DFT results

We ran PBEsol on r2SCAN geometries on the recoil ejection of MoS from the surface of S-modified Mo(110) (4.8 S nm⁻² added to the bare surface) (whole MoS group kicked away from the surface along its normal, ligands shared with neighbours included, 10 Mo-Mo, 1 Mo-S and 2 S-Mo surface bonds, Mo 1.74 Å below the topmost atom, 0.84 nm² slab cell at 0 K) (remark: the same calculation in r2SCAN missed its lab check on differences between elements' cohesive energies) and found that its unrelaxed removal energy of neutral MoS (all atoms fixed) is 11.73 eV.

We ran RPBE on r2SCAN geometries on the recoil ejection of GeH from the surface of Ge(100)-(2×1) with H-saturated dimers (1 H on each dimer Ge) (θ = 25° from the outward normal, φ random over open azimuths, GeH kicked as a whole, 3 Ge-Ge surface bonds, Ge 1.45 Å beneath the highest atom, 1.28 nm² cell, T = 0 K) (remark: the same calculation in r2SCAN missed its lab check on differences between elements' cohesive energies) and found that its unrelaxed removal energy of neutral GeH (all atoms fixed) is 4.89 eV.

When the recoil ejection of SiO2 from the surface of Si₀.₅Ge₀.₅(100)-(2 × 1) with singly H-capped dimer atoms and 1.6 × 10¹⁴ cm⁻² of added O (kick along the outward normal to the group SiO2 as a whole with ligands that it shared with its neighbours, which has 1 Si-Si, 1 Si-Ge and 2 O-Si bonds to the surface and whose Si lies 2.70 Å below the highest atom, 1.22 nm² cell at 0 K) is calculated with PBEsol on r2SCAN geometries (remark: not checked against measurements), the unrelaxed removal energy of neutral SiO₂ (all atoms fixed) is 11.51 eV.

When the recoil ejection of Br from the surface of rearranged form of amorphous InGaZnO4 with OH, then modified (OH replaced by Br: 1.7 per nm²) (kick along the outward normal to the Br atom, which has 1 Br-Ga bond to the surface and lies 0.85 Å below the highest atom, 1.16 nm² cell at 0 K) is calculated with r2SCAN (remark: not checked against measurements; a learned potential made the glass), the unrelaxed removal energy of neutral Br (all atoms fixed) is 4.00 eV.

We ran RPBE on r2SCAN geometries on the recoil ejection of H from the surface of initially bare Si(100), with buckled dimers (p(2×2)), then modified (added HF: 6.8 per nm²) (kick along the outward normal to the H atom, which has 1 H-Si bond to the surface and lies 1.88 Å below the highest atom, 1.18 nm² cell at 0 K) (remark: the same calculation in r2SCAN missed its lab check on differences between elements' cohesive energies) and found that its unrelaxed removal energy of neutral H (all atoms fixed) is 3.34 eV.

We ran r2SCAN on the recoil ejection of F from the surface of F-modified Al(110) (17.8 F nm⁻² added to the bare surface) (outermost surface F, 2-fold coordinated to Al, kicked straight out along the normal, lateral cell area 0.90 nm², 0 K) (remark: this method missed its lab check on differences between elements' cohesive energies) and found that its unrelaxed removal energy of neutral F (all atoms fixed) is 7.97 eV.